Simulation summary

At the DD-PBE0 on HSE06 geometries level, the vacancy-oxygen pair (Va_Si–O_i) in 4H-silicon carbide (space group P63mc, hexagonal) (4H polytype, charge -1, spin 1/2, on the hexagonal site of Si, about Cs symmetry, nucleus: Si with 4 C at 1.87 to 1.90 Å, 4.56 Å from the atom with the most spin, mean of 2 alike) shows a net spin on the atom (in its Voronoi cell) of 0.008 electrons. At the HSE06 level, a substitutional cadmium dopant (CdSi) in c-silicon (charge -1, spin 1/2, about Cs symmetry, nucleus: Si with 3 Si at 2.32 to 2.35 Å and 1 Cd at 2.49 Å, 4.07 Å from the atom with the most spin, mean of 2 alike) (remark: sensitive to the k-mesh) shows a net spin on the atom (in its Voronoi cell) of 0.043 electrons, a net s spin on the atom (in its PAW sphere) of 0.002 electrons, a net p spin on the atom (in its PAW sphere) of 0.016 electrons and a net d spin on the atom (in its PAW sphere) of 0.001 electrons. According to DD-PBE0 on HSE06 geometries, the carbon-magnesium pair (CO–MgSi) in alpha-quartz silica (space group P3221, trigonal) (charge -1, spin 1/2, about C1 symmetry, nucleus: Si with 3 O at 1.63 to 1.65 Å and 1 C at 1.79 Å, 1.79 Å from the atom with the most spin) has a net spin on the atom (in its Voronoi cell) of 0.054 electrons. At the DD-PBE0 on HSE06 geometries level, the phosphorus-phosphorus pair (PSi–PSi) in β-silicon nitride (space group P63/m, hexagonal) (charge +1, spin 1/2, about C1 symmetry, nucleus: P with 4 N at 1.58 to 1.67 Å, part of the defect, 3.11 Å from the atom with the most spin) (remark: this charge is never the stable one) shows a net spin on the atom (in its Voronoi cell) of 0.047 electrons.